SiHCl3 adsorbed on Si-terminated C54-TiSi2(111) precovered with 3.9 (Cp) per nm², supercell area of 1.82 nm²; rev-vdW-DF2 (remark: this method missed its lab check on clean surfaces; a pose with a barely broken bond is lower; an adsorbed state may be short-lived; the layer has a lower arrangement that the search missed; the clean surface's cell may differ in width); change in adsorption energy from the clean surface (positive if weaker) -0.01 eV
COOH adsorbed on Ir(111) precovered with 1.9 acac per nm², 1.61 nm² cell, acac: acetylacetonate; rev-vdW-DF2 (remark: this method missed its lab check on clean surfaces; the clean surface's cell may differ in width); change in adsorption energy from the clean surface (positive if weaker) -0.22 eV
H-precovered Ru(0001) (11.8 H per nm²) with adsorbed RuCl4, supercell area of 1.02 nm²; r2SCAN+rVV10//rev-vdW-DF2 (remark: the same calculation in rev-vdW-DF2 missed its lab check on clean surfaces; it may split as it lands; may be bound too weakly, as this method favours another spin); change in adsorption energy from the clean surface (positive if weaker) 2.29 eV
SiHI2 adsorbed on Si-terminated CoSi2(111) precovered with 9.0 Cl per nm², 1.12 nm² cell; optB88-vdW//rev-vdW-DF2 (remark: the same calculation in rev-vdW-DF2 missed its lab check on clean surfaces; an adsorbed state may be short-lived; may include a further rebuilding of the surface); change in adsorption energy from the clean surface (positive if weaker) 2.42 eV